Simulation summary

r²SCAN predicts that CaScSn (P4/nmm) has an imaginary part of the interband dielectric function at 0.5 eV of 8.0, an imaginary part of the interband dielectric function at 0.75 eV of 8.5, an imaginary part of the interband dielectric function at 1 eV of 12, an imaginary part of the interband dielectric function at 1.25 eV of 7.7, an imaginary part of the interband dielectric function at 1.5 eV of 12 and an imaginary part of the interband dielectric function at 2 eV of 15. r²SCAN gives Mg4RhGa (C2/c) an average Bader charge of Mg of 1.42 e, an average Bader charge of Rh of -3.00 e and an average Bader charge of Ga of -2.67 e.